Computed values

At the PET-OMat-S (machine-learned potential) level, CuScSe2 in I-42d shows a cell volume per atom of 24.6 Å3/atom.